the gas-phase abstraction Cu(iPr-amd) + CH3 → Cu(CH3CH(CH2)NC(CH3)NCH(CH3)CH3) + CH4 (iPr-amd: N,N'-diisopropylacetamidinate) was studied in ωB97M-V//ωB97X-D3(BJ) (remark: this method missed its lab check on activation energies), where its Δ‡H at 298 K (doublet PES, referenced to separated reactants) equals 37.3 kJ mol⁻¹. polar orthorhombic ZrO2 (space group 29) with cation-site Ca at 3.12% and compensating O vacancies on 1.56% of the O sublattice (clamped to the polar phase's (001) plane at +3% biaxial strain, in its own lowest orientation, one quasi-random Zr31CaO63 cell) was studied in HSE06 on r²SCAN+rVV10 geometries (remark: not checked against measurements), where its total energy difference with respect to the Pca2_1 ferroelectric film equals -25.0 meV per formula unit.